First-principles data

HISS run on PtNi5CoFe in Immm (remark: doubtful: the cell isn't fully relaxed) finished: volume per atom = 12.5 Å³ per atom
MACE-MPA-0 (machine-learned potential) run on ordered Cd0.5Hg0.5Se0.5Te0.5 in Pmc2_1 finished: volume per atom = 33.6 Å³ per atom
PBEsol run on ordered Ba1.5Sr0.5SH2 in Cm finished: volume per atom = 23.8 Å³ per atom
PBEsol run on Pb2Fe in I4/mcm finished: volume per atom = 21.3 Å³ per atom